Simulation summary

| Compound | Symmetry | Case | Method | Remark | Solute-vacancy binding energy (positive if they attract) [eV] |
|---|---|---|---|---|---|
| cubic CoSi2 | Fm-3m, No. 225 | vacancy-mediated Be diffusion, substitutional on the Si site, paired with V_Si | optB86b-vdW on r2SCAN geometries | not checked against measurements | 0.04 |